monoclinic AgZnGaTe3 in Cm was studied in HSE12, where its electron effective mass equals 0.12 m_e.
Within r²SCAN+rVV10, monoclinic ScBi3O6(010) surface in P2_1/c (thickness t = 12.3 Å) is found to have an ionisation energy of 5.7 eV.
Within N12, monoclinic Pt6Ni2Al in C2/m is found to have a magnetization M of 0.1 μ_B/atom.
Within vdW-DF2, tetragonal Sb2Ga2O4SeS in I4mm is found to have a hole effective mass (harmonic mean over directions) of 0.651 m_e.